DFT results

[DFT-r2SCAN] PrCo₂B₂ in I4/mmm: bulk modulus B_0 = 149 GPa
[DFT-HSE06] V₂SiO₄ in Fd3̄m: calculated energy gap = 3.07 eV
[DFT-r2SCAN] V3Zn2N in P4132: formation enthalpy = -0.65 eV/atom
[diffusion Monte Carlo on cohesion (with LDA's fixed nodes)] Y2Se3 in Fddd: DMC cohesive energy = 5.53 eV/atom